{"formula": "near-interfacial V_O in an amorphous HfO2/In3GaZn2O8 bilayer, both layers amorphous", "case": "2.0 Å into the amorphous HfO2 from interface 1, total charge +1, reaction: H in the O vacancy → the vacancy + H on a nearby anion", "xc": "HSE", "remark": "one path at one site in one model; not checked against measurements", "activation barrier in the forward direction [eV]": 1.92}